First-principles data

DFT (r2SCAN) run on Li5FeN3 in C2/m finished: density = 2.72 g/cm³, energy above competing phases = 8 meV/atom, cohesive energy = 3.51 eV/atom
DFT (r2SCAN) run on Sr3TlSn3Bi in No. 6 finished: density = 6.40 g/cm³, cohesive energy = 3.04 eV/atom, states at Fermi level = 0.45 per eV per atom